Computed values

Formula & Symmetry & Case & Theory & Result \\
\hline
HfSnO4 & P2_1/m & (010) face, 5.2 Å slab & GGA-PBE & mean nearest-neighbour distance 2.034 Å; slab thickness d between the centres of the outermost atoms 4.484 Å; shortest interatomic contact 1.988 Å \\
NbMn & - & (010) film, about 11 Å thick ({110} on the underlying cubic axes), with V for the outermost Mn & GGA-PBE & mean nearest-neighbour distance 2.584 Å; height difference Δz between the highest and lowest atoms 9.213 Å; distance from a substituent to the closest unsubstituted atom of the slab 2.567 Å \\
hexagonal Na3Sb & P63/mmc & (0001) surface, 9.5 Å film & r²SCAN & mean nearest-neighbour distance 3.082 Å; slab thickness d between the centres of the outermost atoms 7.644 Å; shortest interatomic contact 3.074 Å \\
FeB-type TiSi & - & (100) face, 6.5 Å slab & GGA-PBEsol & mean nearest-neighbour distance 2.428 Å; slab thickness d between the centres of the outermost atoms 4.804 Å; shortest interatomic contact 2.364 Å \\
Ge6As5P & - & sheet & GGA-PBE & mean nearest-neighbour distance 2.453 Å; height difference Δz between the highest and lowest atoms 5.102 Å; cell parameter a 3.791 Å; b-axis length 22.11 Å; mean P–neighbor distance (3 nearest neighbors) 2.392 Å; mean As–neighbor distance (3 nearest neighbors) 2.486 Å \\
hexagonal K3Sb & - & (0001) face, 16.0 Å slab & GGA-PBEsol & mean nearest-neighbour distance 3.519 Å; slab thickness d between the centres of the outermost atoms 14.20 Å; shortest interatomic contact 3.476 Å \\
CdNiCl4 & C2/m & sheet, 1 layer & rVV10 & mean nearest-neighbour distance 2.483 Å; height difference Δz between the highest and lowest atoms 2.879 Å; cell parameter a 3.662 Å; b-axis length 6.471 Å \\
VIr3 & Pm-3m & (111) face, 11.0 Å slab & GGA-PBEsol & mean nearest-neighbour distance 2.591 Å; slab thickness d between the centres of the outermost atoms 8.651 Å; shortest interatomic contact 2.546 Å \\